- 4H-SiC (P63mc), C on Si's site next to P on Si's site, 4H polytype, charge 0, spin 1/2, on the quasi-cubic site of Si and the quasi-cubic site of Si, about C1 symmetry, nucleus: Si with 4 C at 1.88 to 1.90 Å, 2.67 Å from the atom with the most spin: PBEsol on HSE06 geometries (remark: this charge is never the stable one; the isotropic part lacks core polarization) Fermi-contact hyperfine coupling a for silicon-29 -39.9 MHz, anisotropic ²⁹Si hyperfine constant b (A∥ = a + 2b) -2.49 MHz